Computed values

ordered Mg0.5Hg0.5Te [#122], neutral mercury vacancy defect (Vac_Hg)
functional: r2SCAN+rVV10
vacancy-induced change in total magnetic moment: 0.00 μ_B

Tl4In2Cr3HfTi2Se16 [#2]
functional: r2SCAN meta-GGA
ΔEf: -0.9 eV/atom